1. Ru(0001), with a quarter layer of O in hcp hollows (2×2), recoil ejection of O from the surface, outermost O atom held by 3 O-Ru bonds to the surface, recoil direction 50° from the outward normal with random open azimuth, 1.01 nm² cell, 0 K: r2SCAN molecular dynamics (remark: this method missed its lab check on differences between elements' cohesive energies; may be off, as the trajectory didn't conserve energy well; a weaker kick sends it skimming sideways, and might free it in the end) threshold energy for recoil ejection 12.9 eV, ratio of the recoil energy threshold to the removal energy with atoms held fixed 2.16